At the CCSD(T)//ωB97X-D3(BJ) level, gaseous PH2Br (name: bromophosphine) shows a vertical IP of 10.00 eV.

At the rev-vdW-DF2 level, SiH on SiCl-precovered Mo(110) (7.1 SiCl/nm²) (1.12 nm² cell) shows a total net Bader charge summed over the adsorbate atoms of -0.08 e, a ΔΦ (after minus before adsorption) of -0.08 eV and an upper end of the adsorbate's harmonic vibrational spectrum of 2162 cm^-1.